DFT results

[unimolecular rate theory on PBE0-D3(BJ)] gaseous Zn(C2H5)2, 10 Pa in 100 Pa of N2 (remark: the same calculation in ωB97M-V missed its lab check on main-group rates; faster routes may be missing): log₁₀ of the overall single-step unimolecular decomposition rate (s⁻¹) at 100 °C = -13.6, log₁₀ of the overall single-step unimolecular decomposition rate (s⁻¹) at 200 °C = -8.0, log₁₀ of the overall single-step unimolecular decomposition rate (s⁻¹) at 300 °C = -4.0, log₁₀ of the overall single-step unimolecular decomposition rate (s⁻¹) at 400 °C = -0.7, temperature giving a total first-order rate constant of 0.01 s⁻¹ for one-step unimolecular decomposition = 360 °C